{"formula": "Ni-Zn compound Ni7Zn", "sg": "#225", "xc": "PBEsol+SOC", "density of states within about 0.2 eV of the Fermi level [states/eV per atom]": 1.267, "largest spin moment on one atom [μB]": 0.472, "largest orbital moment on one atom, in size [μB]": 0.039}
{"formula": "Ru-Zn-Al compound Ru3ZnAl4", "sg": "#47", "xc": "WC", "density of states within about 0.2 eV of the Fermi level [states/eV per atom]": 0.333}
{"formula": "copper gallium germanide Cu6GaGe", "sg": "#187", "xc": "DFT-PBEsol", "density of states within about 0.2 eV of the Fermi level [states/eV per atom]": 0.316}
{"formula": "ZrAu2Al", "sg": "P63/mmc", "xc": "HSEsol", "density of states within about 0.2 eV of the Fermi level [states/eV per atom]": 0.355}
{"formula": "Cu2Sb-type manganese aluminum germanide", "xc": "rev-vdW-DF2", "density of states within about 0.2 eV of the Fermi level [states/eV per atom]": 0.609, "spin polarisation near the Fermi level [%]": -45.14, "largest spin moment on one atom [μB]": 1.793, "experiment": "ordered moment = 1.7 μB (Cu2Sb type, for Mn, M(I) site)"}
{"formula": "Zr-Ag-Ga compound ZrAgGa2", "sg": "#123", "case": "+3% biaxial strain in the (001) plane, other dimensions held", "xc": "DFT-r2SCAN", "density of states within about 0.2 eV of the Fermi level [states/eV per atom]": 0.342, "mean Fermi velocity [10⁵ m/s]": 6.660, "energy relative to the unstrained cell [meV/atom]": 22.98, "mean in-plane stress, positive in tension [GPa]": 6.412}
{"formula": "Ba-Mg-Au-Ga compound BaMgAu2Ga", "sg": "#119", "xc": "MS-PBEl", "density of states within about 0.2 eV of the Fermi level [states/eV per atom]": 0.518}
{"formula": "GeSi5C2", "sg": "#38", "case": "on the lattice of SnSi5C2", "xc": "mBEEF", "density of states within about 0.2 eV of the Fermi level [states/eV per atom]": 0.185}
{"formula": "Zr-V-Mo compound Zr2VMo2", "sg": "#166", "case": "on the lattice of Ti2VMo2", "xc": "DFT-PBEsol", "density of states within about 0.2 eV of the Fermi level [states/eV per atom]": 1.005}
{"formula": "ScHfZr3", "sg": "Cm", "case": "+2.4% biaxial strain in the (001) plane", "xc": "vdW-DF2", "density of states within about 0.2 eV of the Fermi level [states/eV per atom]": 1.677, "energy relative to the unstrained cell [meV/atom]": 9.972, "mean in-plane stress, positive in tension [GPa]": 2.679}
{"formula": "TaNbC2", "sg": "I41/amd", "xc": "DFT-HSE06", "density of states within about 0.2 eV of the Fermi level [states/eV per atom]": 0.276}
{"formula": "germanium diselenide", "sg": "#21", "case": "on the lattice of SiSe2", "xc": "DFT (LDA)", "density of states within about 0.2 eV of the Fermi level [states/eV per atom]": 0.229, "mean Fermi velocity [10⁵ m/s]": 2.910}
{"formula": "Pd-Cu-In compound Pd2Cu3In", "sg": "#189", "case": "on the lattice of Au2Cu3In", "xc": "HISS", "density of states within about 0.2 eV of the Fermi level [states/eV per atom]": 0.264}
{"formula": "V-Ru compound VRu2", "sg": "#71", "xc": "DFT (LDA)", "density of states within about 0.2 eV of the Fermi level [states/eV per atom]": 1.421, "mean Fermi velocity [10⁵ m/s]": 3.312}
{"formula": "Rh-Cu-In compound RhCu2In", "sg": "#123", "xc": "DFT-PBEsol", "density of states within about 0.2 eV of the Fermi level [states/eV per atom]": 0.250, "mean Fermi velocity [10⁵ m/s]": 6.562, "shear modulus (Hill average) [GPa]": 71.00, "Young's modulus (Hill average) [GPa]": 186.3, "elastic constant C11 [GPa]": 235.8, "elastic constant C12 [GPa]": 152.7}
{"formula": "Ca-Sc-Ni compound CaSc2Ni3", "sg": "#123", "xc": "optB88-vdW", "density of states within about 0.2 eV of the Fermi level [states/eV per atom]": 0.672}